NO on the bare (110) surface of rutile TiO2, molecularly adsorbed at 0.87 per nm²
functional: ωB97M-V//r2SCAN+rVV10
remark: not checked against measurements; depends on the slab's thickness
E_slab+ads − E_slab − E_ads,free: -0.49 eV

Si (Fd-3m), under uniaxial tension along [100], all other stress components relaxed
functional: r²SCAN
volume change at 15% tensile strain: 8.7 %
volume change at 17.5% tensile strain: 10.5 %
volume change at 20% tensile strain: 12.4 %
volume change at 22.5% tensile strain: 14.2 %
volume change at 25% tensile strain: 15.7 %
volume change at 27.5% tensile strain: 16.2 %

the gas-phase reaction Al(N(CH3)2)2(iPr-amd) → Al(CH3CH(CH2)NC(CH3)NCH(CH3)CH3)(N(CH3)2) + HN(CH3)2, iPr-amd: N,N'-diisopropylacetamidinate
functional: r2SCAN-D4//PBE0-D3(BJ)
remark: not checked against measurements
enthalpy change for the reaction at 298 K: 212.8 kJ/mol

one Sn atom filling a single Rh vacancy 0.2 Å beneath the Al/Rh-terminated (110) facet of RhAl, Sn moves off-site on relaxation
functional: RPBE on rescaled rev-vdW-DF2 geometries
remark: the same calculation in rev-vdW-DF2 missed its lab check on pure metals
substitution energy referenced to solid α-Sn and solid Rh: 1.28 eV
seg. energy (ref. like site at depth 4.3 Å, negative favors this site): -3.14 eV